First-principles data

Compound & Case & Theory & Remark & HOMO energy relative to the vacuum level on the atom's side [eV] & Absolute LUMO level on the vacuum scale, atom side [eV] \\
\hline
Sc adatom on free-standing 1H-MoSe$_2$ monolayer with a MoSe_3 vacancy cut from the upper face, one Mo removed with three of its Se neighbours & where the adatom comes to rest from above, 2D periodic sheet model with 77 atoms & HSE06+rVV10 on r2SCAN+rVV10 geometries & - & -5.60 & -4.82 \\
lone scandium atom on a free-standing one-layer 1T-HfSe$_2$ membrane with two Se vacancies, one in each face and as near each other as possible & adsorption configuration, supercell of 46 atoms excluding the adatom & HSE06+rVV10 on r2SCAN+rVV10 geometries & the spin state depends on the k-mesh & -4.49 & -4.23 \\
Sr adatom on suspended single-layer 1H-MoS$_2$ with a single Re_Mo substitution & adsorption configuration, supercell of 81 atoms excluding the adatom & HSE06+rVV10 on r2SCAN+rVV10 geometries & - & -3.58 & -2.92 \\
single Cs atom on free-standing monolayer 1H-WSe$_2$ with one Se of the top layer substituted by O & where the adatom comes to rest from above, 2D periodic sheet model with 81 atoms & r2SCAN+rVV10 & the spin state depends on the k-mesh & -3.03 & -2.96 \\
single Cs atom on free-standing monolayer 1H-MoSe$_2$ with a single Mo vacancy & adsorption configuration, supercell of 80 atoms excluding the adatom & HSE06+rVV10 on r2SCAN+rVV10 geometries & - & -4.49 & -3.62 \\
one Zr adatom on free-standing monolayer 1H-MoS$_2$ carrying a columnar O double substitution of S & adsorption configuration, supercell of 81 atoms excluding the adatom & HSE06+rVV10 on r2SCAN+rVV10 geometries & - & -4.50 & -3.80 \\
one Sn atom on free-standing monolayer 1H-WSe2 with two neighbouring empty Se columns & where it lands, in a periodic sheet of 77 atoms & HSE06+rVV10 on r2SCAN+rVV10 geometries & - & -5.56 & -4.47 \\
single Zr atom on freestanding GaSe monolayer with one Se vacancy in the top Se layer & where the adatom comes to rest from above, 2D periodic sheet model with 63 atoms & r2SCAN+rVV10 & - & -5.10 & -3.94 \\